* AlTa2C (P6_3/mmc, no. 194), Pt_Ta: RPBE on r²SCAN geometries (remark: not checked against measurements) dissolution energy of Pt with elemental bulk Pt and Ta as reference states 1.67 eV
* excess Ir atom in non-crystalline Ga2O3, mean over the most stable site of each cell: HSE06 on r²SCAN geometries (remark: not checked against measurements; a learned potential made the glass; charge or spin leaves the guest in some cells; an electronic state is unsure) (+/-) defect level above the top of the valence band 3.58 eV
* Ni at the Σ5 (210)[001] symmetric tilt grain boundary in fcc Al, interstitial, 2.8 solute atoms per nm²: r²SCAN + Landauer transport (remark: this method missed its lab check on pure metals' clean boundaries; may not be converged) ΔγGB (specific resistance change from the clean GB) 0.040 fΩ m², resistance-area product 0.476 fΩ m², average electron reflection coefficient 40.2 %, Landauer conductance per unit cross-sectional area 0.8443 ×10¹⁵ S/m²
* GaAs (F-43m) with Hf on 1.56% of the Ga sites (3.4×10²⁰ cm⁻³), periodic array of neutral dopants, at the undoped r2SCAN lattice, no spin-orbit coupling: TASK on r²SCAN geometries (remark: not checked against measurements) first moment of the minority-spin Hf d-derived conduction-band level, measured from the VBM 2.48 eV, lower edge of the minority-spin Hf d resonance in the conduction band relative to the valence band maximum 2.27 eV, upper edge of the minority-spin Hf d resonance in the conduction band relative to the VBM 2.64 eV, electron occupancy of the spin-down (minority) Hf d level in the conduction band 0.0 %, percentage of the minority-spin Hf d level in the conduction band residing on the Hf atom 38 %
* adsorbate-free W(110), N atom (bonded to N, and to 3 W of the surface) of intact adsorbed N2O, adsorbate coverage of 0.88 per nm²: PBEsol ΔSCF on r²SCAN+rVV10 geometries (remark: its lab check passed, but had no case like this; at best metastable, as a reacted form is lower) BE(N 1s) relative to the Fermi edge with single-line experimental calibration 398.12 eV
* baddeleyite-type HfO2, nearest-neighbor Ta_Hf–Ba_Hf pair, charge 0, spin 1/2, about C1 symmetry, nucleus: Ta with 7 O at 1.85 to 2.24 Å, part of the defect, 4.68 Å from the atom with the most spin: HSE (remark: transition-metal guests' couplings missed their lab check; this charge is never the stable one; the PAW potential made test molecules' isotropic parts too large; the isotropic part lacks core polarization; in a test radical the isotropic part was over 25% off the all-electron value) principal ¹⁸¹Ta HFCC (lowest in magnitude) -0.47 MHz, ¹⁸¹Ta principal hyperfine constant of second-largest magnitude -0.72 MHz, tantalum-181 principal hyperfine parameter of greatest magnitude -0.81 MHz
* aqueous reaction of HCl with Zr(OH)3-NHZr(OH)3 (a model cluster for the oxidised surface of zirconium nitride) that breaks the Zr–N bond, explicit solvation by 3 extra waters, 1 molar etchant in preassociated form, bond from metal to entering group formed first: ωB97M-V/SMD//B3LYP-D4 (remark: this method missed its lab check; the change with temperature is unreliable; the metal has fewer neighbors than in many solids, so may react far more easily than its film; the metal may hold too few waters; ωB97M-V's barriers on metals are below measured ones; forms with a further bridge, which can be much lower, were left out) activation free energy at 80 °C (largest rise from the reactants or any earlier minimum) 47.8 kJ mol⁻¹, log10 of the per-bond transition state theory rate in s⁻¹ at 80 °C with 1 M preformed etchant complex 5.8
* Si(100)-(2×1), with one OH and one H on each dimer, and every OH on the same side of the row, N atom (in C12H31MoN4; bonded to H, 2 C and Mo; donating an H bond to O) of reacted Mo(NtBu)2(NMe2)2 (turned into C12H31MoN4 (with H from the slab, on O)), coverage 0.42 per nm²: HSE06 ΔSCF on r²SCAN+rVV10 geometries (remark: its lab check passed, but had no case like this; the surface is metastable, as it has a lower form; other products may be lower) binding energy Eb of the nitrogen 1s level with respect to the vacuum level of the surface without adsorbates (calibrated to one measured line) 404.48 eV
* cleavage by OH⁻ with N(CH3)4⁺ of the Si–O bond of Si(NH2)(OH)2–OSiH3, a silicon oxynitride cluster, in aqueous medium, 3 additional explicit water molecules, 1 M preassociated etchant, associative pathway: r²SCAN-D4/SMD//B3LYP-D4 (remark: this method missed its lab check) activation free energy at 25 °C (largest rise from the reactants or any earlier minimum) 54.3 kJ mol⁻¹, log10 of the per-bond transition state theory rate in s⁻¹ at 25 °C with 1 M preformed etchant complex 3.3
* amorphous 3:1:1 indium-gallium-zinc oxide, H atom (neighbours In at 2.02 Å (which has 4 O), In at 2.04 Å (4 O), In at 2.33 Å (5 O); nearest O at 2.53 and 2.58 Å) at an O vacancy holding one H (charge +1; as H on metal; the missing O was bonded to 4 In; nearest metals In at 2.1 Å, In at 2.3 Å, In at 2.3 Å, In at 2.5 Å and In at 3.1 Å): LAK on r²SCAN geometries (remark: such values missed their lab check, which had only other elements; a learned potential made the glass) C_Q(²H) -0.024 MHz, electric-field-gradient (EFG) asymmetry η 0.83
* In_Zn-doped Zn2SnO4 (P4122) at 3.12% Zn-site occupancy, 7.7×10²⁰ cm⁻³, ordered array of neutral impurities, 6 nearest-neighbor O, pure host's r2SCAN lattice, local symmetry 2, spin-orbit coupling neglected: TASK on r²SCAN geometries (remark: not checked against measurements; another form is close in energy, and other methods may prefer it) M_rms·V_cell for dopant scattering of electrons (q = 0.63 Å⁻¹, states 1.11 eV from Ec) 75 eV Å³
* SiO2(101) (α-cristobalite, 4.9 single silanols/nm²), band of the bend of CH bonded to two C and Ir (mixed with the rock of CH2 bonded to two C; the 7th highest in wavenumber of 8 such; one mode per cell) at the reacting site after the step O-H* + Ir(EtCp)(cod) → O-Ir(cod)* + EtCpH (cod = 1,5-cyclooctadiene), 1.6 nm² surface cell: GGA-PBEsol (remark: such values missed their lab check in r2SCAN+rVV10; another conformer than in r2SCAN+rVV10; the product may have lower forms) ω_harm 888 cm^-1
* pre-reactive complex for the protonolysis reaction Al(C2H5)2(CH3O) + CH3OH → Al(C2H5)(CH3O)2 + C2H6 in the gas phase, singlet state: ωB97M-V//ωB97X-D3(BJ) (remark: not checked against measurements) H(298 K) − ΣH(free reactants, 298 K) -83.7 kJ mol⁻¹
* amorphous 1:3:2 indium-gallium-zinc oxide, Ga atom (with a share of the trapped electrons; neighbours O at 1.86, 1.90, 1.91 and 2.10 Å; nearest metal In at 2.74 Å; 1.76 Å from the defect) at an O vacancy (charge 0; the missing O was bonded to 1 In and 2 Ga; nearest metals Ga at 1.8 Å, In at 1.8 Å, Ga at 2.8 Å, Ga at 3.3 Å and Zn at 3.3 Å): HSE06 ΔSCF on r²SCAN geometries (remark: not checked against measurements; a learned potential made the glass) Ga 2p XPS binding energy shift vs. the mean over Ga atoms in the defect-free film -0.65 eV
* Ir(100) slab with a single Sc-for-Ir substitution at 1.8 Å depth: RPBE on rescaled rev-vdW-DF2 geometries (remark: the same calculation in rev-vdW-DF2 missed its lab check on pure metals; the real surface reconstructs, unlike this one) Sc_Ir defect formation energy with chemical potentials from solid Sc and solid Ir -2.09 eV, energy of the impurity at this site relative to the same kind of site 3.8 Å deep (negative means more stable here) -0.31 eV
* zinc-blende ZnSe (F-43m, no. 216), Al_Zn, q = +1, no scattering by free electrons or holes: PBEsol (partly with r²SCAN force constants) + T-matrix and Boltzmann transport (remark: the same calculation in r2SCAN missed its lab check on dopants that give free carriers; the defect's scattering is probably a little low) defect concentration for a 10% reduction in lattice thermal conductivity at 300 K 1.1e+20 cm⁻³
* interstitial F in the subsurface region of the Ni-terminated δ-Ni2Si (100) surface, b < a < c setting, least strongly bound F of an adlayer of 9.6 nm⁻² (5/cell), others kept on the surface, lowest-energy subsurface site ≤ 2.15 Å deep: r²SCAN+rVV10 on rescaled rev-vdW-DF2 geometries (remark: the same calculation in rev-vdW-DF2 missed its lab check on pure metals; the layer reconstructs the surface, and other reconstructions may be lower; a whole plane shifted sideways, so it may depend on the slab's size; reference state: metastable, as a structure with another adatom moved lies lower) energy relative to the adsorbed state F* 2.67 eV
* hexagonal BN, nearest-neighbor N_B–Al_B pair, at the measured lattice, charge +1, spin 1/2, about C1 symmetry, nucleus: Al with 4 N at 1.74 to 2.04 Å, part of the defect, 2.75 Å from the atom with the most spin: HSE (remark: the isotropic part lacks core polarization) isotropic component of the aluminum-27 hyperfine interaction 11.1 MHz, axial part b of the aluminum-27 hyperfine interaction (A∥ = A_iso + 2b) 1.77 MHz
* wurtzite AlN (P63mc), Hf on Al's site next to Zn on Al's site, in its lowest form at each charge: HSE (remark: not checked against measurements) formation energy change ΔE_form at the VBM for defect charge +1 and a -1.5% hydrostatic change in cell volume 238 meV, formation energy change ΔE_form at the VBM for defect charge +1 and a +1.5% hydrostatic change in cell volume -233 meV, ΔE_form (-2% biaxial strain, (001) plane, q = +1, EF at VBM) 494 meV, ΔE_form (+2% biaxial strain, (001) plane, q = +1, EF at VBM) -490 meV, E_form(ε = -1%) − E_form(ε = 0), uniaxial σ ∥ [100], q = +1, EF = EV, lowest-energy orientation 81 meV, E_form(ε = +1%) − E_form(ε = 0), uniaxial σ ∥ [100], q = +1, EF = EV, lowest-energy orientation -88 meV
* gas-phase protonolysis TS for ZrCl2I2 + HI → ZrClI3 + HCl, S = 0 pathway: ωB97X-D3(BJ) breaking Zr–Cl bond length 2.53 angstrom, Mayer bond order of the breaking Zr–Cl bond 0.67, breaking H–I bond length 1.84 angstrom, Mayer bond order of the breaking H–I bond 0.52, length of the forming Zr–I bond 2.94 angstrom, MBO of the forming Zr–I bond 0.62
* α-Al2O3, nearest-neighbor Zn_Al–Mg_Al pair, q = -1, S = 1/2, approximately C1 symmetry: r²SCAN on HSE06 geometries (remark: HSE06, which gave the structure, may spread the hole too far) combined contribution of all aluminum atoms to the net spin magnetisation -0.01 electrons, combined contribution of all magnesium atoms to the net spin magnetisation 0.00 electrons, combined contribution of all oxygen atoms to the net spin magnetisation 0.89 electrons, combined contribution of all zinc atoms to the net spin magnetisation 0.12 electrons
* a-InZnO (In:Zn = 1:2), O atom (bonded to 1 In and 3 Zn; to 2 In and 2 Zn without the defect; 2.00 Å from the defect) at an O vacancy (charge +2; the missing O was bonded to 5 Zn; nearest metals Zn at 2.0 Å, Zn at 2.1 Å, Zn at 2.1 Å, Zn at 2.5 Å and Zn at 2.5 Å): r²SCAN (remark: not checked against measurements; a learned potential made the glass; includes a lasting rearrangement of the glass; without the cell's charged background, about 0.2 eV higher per unit of positive charge; with the core hole its sign may differ) initial-state O 1s core-level shift (CLS) from the mean O binding energy in the defect-free film 0.31 eV, O 1s BE shift (initial state only, same atom, defective minus pristine) 0.23 eV
* trivalent Si center back-bonded to two Si atoms and one O atom near the Si(001)/Al2O3 interface, 0.6 Å into the Si from interface 2, the lower (001) face of Si against Al2O3, total charge 0, reaction: Si• + HCl → Si-Cl + H: r²SCAN (remark: one path at one site in one model; the released atom ends up bonded, not free; an end point may not be fully relaxed; more than one step, with one saddle converged; the path dips below its start; the path dips below its end; only H's modes are counted; not checked against measurements) change in forward barrier height due to zero-point energy, for hydrogen -0.034 eV, change in forward barrier height due to zero-point energy, deuterated -0.024 eV, ΔE_ZPE,rev (H) -0.022 eV, zero-point energy correction to the reverse barrier for deuterium -0.016 eV, zero-point energy correction to the reaction energy, with hydrogen -0.012 eV, difference in zero-point energy between products and reactants, with deuterium -0.009 eV
* Cr-doped layered hexagonal GaN (16.7% of cation sites, layers held flat), no applied stress, one SQS realization with cell contents Ga40Cr8N48: r²SCAN+rVV10 effective coordination number of Ga 3.9, mean Ga bond length 1.966 angstrom, effective coordination number of Cr 4.7, mean Cr bond length 2.024 angstrom, effective coordination number of N 4.0, mean N bond length 1.976 angstrom